At the rVV10+SOC level, CoIr$_{2}$W (space group Amm2) shows an electronic DOS in a window of about ±0.2 eV centered on the Fermi energy of 0.682 states/eV per atom, a maximum spin magnetic moment on a single atom of 0.642 μ_B and a maximum absolute m$_{orb}$ over all atomic sites of 0.036 μ_B.

At the DFT-HSE06 level, Pt$_{4}$Fe$_{2}$SeS$_{3}$ (space group Cm) (remark: doubtful: the run may have ended in a false, metastable or unconverged electronic or spin state) shows an electronic DOS in a window of about ±0.2 eV centered on the Fermi energy of 0.344 states/eV per atom.

At the DFT-PBEsol level, In$_{3}$Fe$_{2}$ (space group P-3m1) (biaxially strained by -1% in the (0001) plane) shows an out-of-plane strain ε$_{⊥}$ for the (0001) orientation of 0.419 %.

At the PET-OMat-S (machine-learned potential) level, paratellurite (TeO$_{2}$) (biaxially strained by +2% in the (001) plane) shows a strain energy per atom of 2.404 meV/atom and an average in-plane normal stress (+ tensile, − compressive) of 1.133 GPa.

According to rMS-RPBEl, AlTaGe (space group Cmcm) (in the unit cell of HfAlGe) has an electronic DOS in a window of about ±0.2 eV centered on the Fermi energy of 0.320 states/eV per atom.

At the rVV10 level, Sn$_{2}$Nb$_{2}$S$_{7}$Se (space group P3m1) shows a bulk elastic modulus of 41 GPa.

According to DFT-HSE06, Pd$_{6}$MnSc (space group P4/mmm) has an electronic DOS in a window of about ±0.2 eV centered on the Fermi energy of 0.500 states/eV per atom, a spin polarisation in the vicinity of the Fermi level of -29.82 % and a maximum spin magnetic moment on a single atom of 4.420 μ_B.

At the DFT-HSE06 level, HgCu$_{2}$SiSeS$_{2}$Te (space group Cm) shows a calculated energy band gap of 1.18 eV.